With DFT-PBE, we obtain for ordered MgSe0.8Te0.2 in I-4m2 a hole conductivity effective mass (directional harmonic mean) of 0.738 m₀.
Calculations on Ge2C in Imm2 with SCAN yield an electronic DOS in a window of about ±0.2 eV centered on the Fermi energy of 0.038 states/eV per atom.
With PBE+U, we obtain for silver chromium disulfide in R3m (-1% uniaxial strain along [0001]) a magnetic moment of 0.75 Bohr magnetons per atom.
Calculations on rock-salt InN in Fm-3m with MACE-MPA-0 (machine-learned potential) yield a polycrystalline shear modulus in the Voigt-Reuss-Hill approximation of 94.09 GPa, a Hill-averaged Young's modulus of 238.5 GPa, a single-crystal elastic constant C11 of 275.3 GPa, a single-crystal elastic constant C12 of 118.7 GPa and a single-crystal elastic constant C44 of 106.4 GPa.